| crystal | symmetry | method | result |
|---|---|---|---|
| Ca2 O6 Sb1 Sc1 | #14 | r2SCAN meta-GGA | r.m.s. amplitude of vibration of calcium parallel to the a axis at 298 K 0.080 Å; b-axis RMS displacement of Ca at 298 K 0.078 Å; root mean square atomic displacement (Ca, ∥ c, 298 K) 0.083 Å; r.m.s. amplitude of vibration of scandium parallel to the a axis at 298 K 0.061 Å; b-axis RMS displacement of Sc at 298 K 0.060 Å; root mean square atomic displacement (Sc, ∥ c, 298 K) 0.061 Å |
| Cu2 In1 Y2 | #127 | r2SCAN meta-GGA | vib. free energy (50 K) 22 meV per atom; vib. free energy (100 K) 16 meV per atom; vib. free energy (200 K) -9 meV per atom; vib. free energy (298 K) -45 meV per atom; vib. free energy (600 K) -202 meV per atom; vib. free energy (1000 K) -469 meV per atom |